Simulation summary

BiMg6SbN (space group F-43m) by DFT-r2SCAN → ρ 4.566 g/cc, avg. NN distance rNN 2.389 Å, lattice parameter a 8.936 Å, average distance from Bi to its 12 nearest neighbors 3.160 Å, average distance from Sb to its 12 nearest neighbors 3.160 Å
SnAuSc (space group P63mc), (10-10) slab, 7.8-Å-thick slab by DFT-HSE06 (remark: doubtful: it includes the strain energy of another functional's geometry) → surface energy 1.4 J/m^2
Al9TaTi2 (space group P-1), substitutional Si impurity at the Al site (SiAl) (site 3 of 4), 1 in every 18 substituted by DFT-r2SCAN → substitution energy 0.0 eV
InAu3Sb2 (space group I4/mmm), (1 0 0) slab, 7.9-Å-thick slab by DFT (LDA) (remark: doubtful) → mean density of states in a window of roughly ±0.2 eV centred on EF 0.595 states/eV per atom
Zn4IrSc5 (space group P4/mmm), substitutional Lu impurity at the Sc site (LuSc) (site 1 of 3), 1 in every 20 substituted by DFT-r2SCAN → lattice parameter a 3.304 Å, c 16.64 Å, average distance from the dopant site to its 8 nearest neighbors 2.948 Å, relative change in volume per atom 0.591 %
Sn2Ca3Sr3Si (space group P-62c) by GAM → energy relative to the composition-weighted average of SrCaSn and SrCaSi in their P-62m forms 4.694 meV atom⁻¹
KPbIrH6 (space group P3m1), neutral K vacancy, 72-atom cell by LAK → net spin magnetic moment per cell 1 Bohr magnetons, largest local magnetic moment (spin contribution) 0.173 Bohr magnetons
AlAg2 (space group P21/m) by EAM (force field) (remark: doubtful: it relaxed to a cell whose proportions differ from the given one's by over 8%) → mean atomic volume 17 Å³ per atom